[r2SCAN meta-GGA] hexagonal ZrP: electron-phonon resistivity at 300 K = 29.2 μΩ·cm
[AM05] Al₆GaAs₅Sb₂ in R3m: calculated band gap = 0.19 eV
[HSE06 hybrid DFT] Al₄CuIr₃ in P4/mmm, cell parameters taken from Co₃CuAl₄: calculated band gap = 0.00 eV
[r2SCAN meta-GGA] ordered Ge₀.₄Sn₀.₆ in R3m, +4.5% (0001) biaxial strain: wavenumber of the lowest-lying optical phonon at the Brillouin zone centre (negative if imaginary) = 30.86 cm-1
[r2SCAN meta-GGA] BaCo2Si2 in I4/mmm: ΔH_f = -0.42 eV per atom
[DFT (PBEsol)] CuNb₂CS₂ in P3m1: density of states N(E) averaged over approximately E_F ± 0.2 eV = 0.279 states/eV per atom, unscreened plasma energy averaged over polarisation directions = 3.903 eV, ħω_p,ab = 4.621 eV, c-axis Drude plasma frequency = 1.733 eV, bulk resistivity × MFP, directional mean = 18.23 10⁻¹⁶ Ω m², basal-plane resistivity scaling figure of merit (ρ_0λ) = 13.23 10⁻¹⁶ Ω m²
[r2SCAN+rVV10] ScHfRu2 in Immm: volume per atom = 16.3 Å3/atom
[rVV10] FeCoS2 in P-4m2: density of states N(E) averaged over approximately E_F ± 0.2 eV = 0.455 states/eV per atom, average electron speed at the Fermi level = 3.565 10⁵ m/s, shear modulus (VRH average) = 32.88 GPa, Hill Young's modulus E_H = 82.38 GPa, elastic stiffness c11 = 180.2 GPa, elastic stiffness c12 = 80.06 GPa
[r2SCAN+SOC] GaMo₂C in P6₃/mmc, cell parameters taken from Hf₂GaC: density of states N(E) averaged over approximately E_F ± 0.2 eV = 0.774 states/eV per atom
[PET-MAD-S 1.6 (machine-learned potential)] Al₃B₂NP₄ in R3m: elastic stiffness c44 = 75.38 GPa, isotropic Poisson ratio (VRH) = 0.218, estimated Vickers hardness (empirical correlation) = 12.32 GPa, longitudinal wave velocity of the polycrystalline aggregate = 9.079 km/s, shear sound speed (polycrystalline) = 5.451 km/s, θ_D^el = 735.5 K
[SCAN+rVV10] Ga₂CoNb in P4/mmm, uniaxial strain ε = -1% along [100]: density of states N(E) averaged over approximately E_F ± 0.2 eV = 0.380 states/eV per atom, average electron speed at the Fermi level = 5.100 10⁵ m/s, spin polarisation of the electronic states near the Fermi level = -4.56 %, highest spin magnetic moment among all atomic sites = 0.874 μ_B
[HSE06 hybrid DFT] ordered Hg₀.₂Zn₀.₈Se₀.₄Te₀.₆ in R3m: calculated band gap = 0.65 eV